{"compound": "stannite Cu2SiTe4Zn", "system": "point defect Zr_Cu, 1 in 10", "method": "r²SCAN", "remark": "doubtful", "total magnetic moment per cell [Bohr magnetons]": 0.250, "highest spin moment of any atom [Bohr magnetons]": 0.085}
{"compound": "ZrTi2Sn2Se10", "system": "neutral Se vacancy (next to 1 Sn and 2 Ti) in a sheet, 30-atom cell", "method": "r²SCAN", "total magnetic moment per cell [Bohr magnetons]": 2, "highest spin moment of any atom [Bohr magnetons]": 0.526}
{"compound": "zirconium(IV) fluoride", "space_group": "I4_1/amd", "system": "point defect Sb_Zr, 1 in 8", "method": "GGA-PBEsol", "total magnetic moment per cell [Bohr magnetons]": 1, "highest spin moment of any atom [Bohr magnetons]": 0.242}
{"compound": "wurtzite ZnO", "space_group": "P63mc", "system": "Au substituting for Zn, 1 in 18", "method": "GGA-PBEsol", "total magnetic moment per cell [Bohr magnetons]": 0.926, "highest spin moment of any atom [Bohr magnetons]": 0.231}
{"compound": "Cd2HgO3", "space_group": "Cm", "system": "neutral Cd vacancy, 30-atom cell", "method": "LDA", "total magnetic moment per cell [Bohr magnetons]": 1.979, "highest spin moment of any atom [Bohr magnetons]": 0.262}
{"compound": "CoMnSnTi", "space_group": "F-43m", "system": "point defect Fe_Mn, 1 in 8", "method": "r²SCAN", "remark": "doubtful: the moment doesn't fit the electron count, so bands are partly filled on this k-mesh", "total magnetic moment per cell [Bohr magnetons]": 30.8, "highest spin moment of any atom [Bohr magnetons]": 3.615}
{"compound": "CdMg4O8Zn3", "space_group": "P3m1", "system": "point defect Fe_Zn (site 2 of 3), 1 in 12", "method": "r²SCAN", "remark": "doubtful: the moment doesn't fit the electron count, so bands are partly filled on this k-mesh", "total magnetic moment per cell [Bohr magnetons]": 4.51, "highest spin moment of any atom [Bohr magnetons]": 3.612}
{"compound": "CaGe2O5", "space_group": "P-1", "system": "W substituting for Ca, 1 in 4", "method": "r2SCAN+D3(BJ)", "remark": "doubtful: the moment doesn't fit the electron count, so bands are partly filled on this k-mesh", "total magnetic moment per cell [Bohr magnetons]": 3.058, "highest spin moment of any atom [Bohr magnetons]": 1.611}
{"compound": "MgO7Si2Zr", "space_group": "C2", "system": "neutral point defect H_i, 33-atom cell", "method": "GGA-PBEsol", "total magnetic moment per cell [Bohr magnetons]": 1, "highest spin moment of any atom [Bohr magnetons]": 0.386}
{"compound": "Ga4In2SeTe5", "system": "point defect Sb_Te (site 3 of 5) in a sheet, 1 in 15", "method": "r²SCAN", "remark": "doubtful", "total magnetic moment per cell [Bohr magnetons]": 0.500, "highest spin moment of any atom [Bohr magnetons]": 0.138}
{"compound": "MnTe2", "space_group": "Cmcm", "system": "neutral Te-on-Mn antisite, 24-atom cell", "method": "HISS", "total magnetic moment per cell [Bohr magnetons]": 3.144, "highest spin moment of any atom [Bohr magnetons]": 4.264}
{"compound": "AlInN8Sc6", "space_group": "P-42m", "system": "neutral point defect V_Sc (site 2 of 3), 32-atom cell", "method": "vdW-DF-cx", "remark": "doubtful: the moment doesn't fit the electron count, so bands are partly filled on this k-mesh", "total magnetic moment per cell [Bohr magnetons]": 0.778, "highest spin moment of any atom [Bohr magnetons]": 0.145}